1. tetragonal Zn₄Se₃S [No. 121], (110)-oriented surface: r2SCAN+rVV10 surface energy 0.59 J/m2
2. orthorhombic CsSn₆Te₈ (cesium tin telluride) [No. 71], (010)-oriented surface: r2SCAN+rVV10 surface energy 0.35 J/m2
3. AgTe2 [Pa-3], (100) surface: r2SCAN+rVV10 surface energy 0.34 J/m2
4. pyrochlore Ti₂Sm₂O₇, (331)-oriented surface: PBEsol surface energy 1.06 J/m2
5. trigonal Sc₂NCl₂ [No. 164], (0001)-oriented surface: r2SCAN+rVV10 surface energy 0.14 J/m2
6. tetragonal Ca₃SnSe₄ (calcium tin selenide) [No. 123], (112)-oriented surface: r2SCAN surface energy 0.47 J/m2
7. hexagonal LaAuCd intermetallic [No. 189], (112̄1)-oriented surface: PBEsol surface energy 0.96 J/m2
8. orthorhombic SrAuGa intermetallic [No. 62], (101)-oriented surface: r2SCAN surface energy 0.56 J/m2